DFT results

At the rev-vdW-DF2 level, a bilayer of H-WSTe (Te-W-S from the bottom) on H-WSTe (S-W-Te from the bottom) in AbA BcB stacking (stacking listed bottom to top, anions in uppercase) (remark: not checked against measurements) shows an electrostatic potential step (vacuum above minus below) of -19.1 mV, an interlayer shear mode of rigid layers of 13.7 cm-1, an interlayer breathing mode of rigid layers of 24.1 cm-1, a splitting of the top two valence bands at K of 42 meV and a mean electrostatic potential at the upper layer's atoms minus the lower's of -15.0 mV.

At the optB86b-vdW level, a bilayer of GaSe-type Ga2SeTe (Se-Ga-Ga-Te from the bottom) in AbbA AbbA stacking (stacking listed bottom to top, anions in uppercase) (remark: not checked against measurements) shows an electrostatic potential step (vacuum above minus below) of 706.8 mV.

At the rev-vdW-DF2 level, a parallel bilayer of GaSe-type AlSe on PtSe2 in AbC BccB stacking (stacking listed bottom to top, anions in uppercase, layers strained to a common in-plane lattice constant) (remark: not checked against measurements) shows an electrostatic potential step (vacuum above minus below) of 170.5 mV, an interlayer shear mode of rigid layers of 13.7 cm-1 and an interlayer breathing mode of rigid layers of 28.2 cm-1.

According to HSE06-D3(BJ) on r2SCAN+rVV10 geometries, a bilayer of H-MoSeTe (Se-Mo-Te from the bottom) in AbA BaB stacking (stacking listed bottom to top, anions in uppercase) (remark: not checked against measurements) has an electrostatic potential step (vacuum above minus below) of 1523.4 mV.

At the rev-vdW-DF2 level, PtSSe over PtS2 (Se, Pt and S planes from the bottom up) at the AbC AbC/AbC BcA midpoint stacking (stacking listed bottom to top, anions in uppercase, layers strained to a common in-plane lattice constant) (remark: not checked against measurements) shows an electrostatic potential step (vacuum above minus below) of -525.8 mV.

According to rev-vdW-DF2, a bilayer of SnSSe (Se-Sn-S from the bottom) on HfSe2 in AbC AcB stacking (sites lettered from the bottom, anions in capitals, strained to a common lattice) (remark: not checked against measurements) has an electrostatic potential step (vacuum above minus below) of -292.9 mV, an interlayer shear mode of rigid layers of 15.4 cm-1 and an interlayer breathing mode of rigid layers of 29.1 cm-1.

At the HSE06-D3(BJ) on r2SCAN+rVV10 geometries level, a bilayer of WSiGeN4 (N-Ge-N-W-N-Si-N from the bottom) on MoSi2N4 midway between AbBcBbA BaAcAaB and AbBcBbA CbBaBbC stacking (stacking listed bottom to top, anions in uppercase, layers strained to a common in-plane lattice constant) (remark: not checked against measurements) shows an electrostatic potential step (vacuum above minus below) of 575.7 mV.

At the HSE06-D3(BJ) on r2SCAN+rVV10 geometries level, a bilayer of GaSe-type GaInTe2 (Te-Ga-In-Te from the bottom) in AbbA CbbC stacking (stacking listed bottom to top, anions in uppercase) (remark: not checked against measurements) shows an electrostatic potential step (vacuum above minus below) of -240.4 mV.

At the optB86b-vdW level, a bilayer of GaSe-type GaInSe2 (Se-In-Ga-Se from the bottom) on SnSe2 in AbC CbbC stacking (sites lettered from the bottom, anions in capitals, strained to a common lattice) (remark: not checked against measurements) shows an electrostatic potential step (vacuum above minus below) of 254.9 mV.

According to optB86b-vdW, an antiparallel bilayer of GaSe-type AlSe on SnS2 in AbC CbbC stacking (stacking listed bottom to top, anions in uppercase, layers strained to a common in-plane lattice constant) (remark: not checked against measurements) has an electrostatic potential step (vacuum above minus below) of 43.9 mV.

According to HSE06-D3(BJ) on r2SCAN+rVV10 geometries, a bilayer of GaSe-type GaInS2 (S-In-Ga-S from the bottom) on PtSe2 midway between AbC AccA and AbC BaaB stacking (stacking listed bottom to top, anions in uppercase, layers strained to a common in-plane lattice constant) (remark: not checked against measurements) has an electrostatic potential step (vacuum above minus below) of 471.2 mV.

At the rev-vdW-DF2 level, a bilayer of SnSSe (Se-Sn-S from the bottom) on ZrSe2 in AbC BaC stacking (sites lettered from the bottom, anions in capitals, strained to a common lattice) (remark: not checked against measurements) shows an electrostatic potential step (vacuum above minus below) of -385.7 mV, an interlayer shear mode of rigid layers of 11.9 cm-1 and an interlayer breathing mode of rigid layers of 30.5 cm-1.